DFT results

formula, space group, theory, lattice parameter a [Å], c [Å]
K2Ni2Sn2O7, P-31m, PBE+U, 5.445, 7.096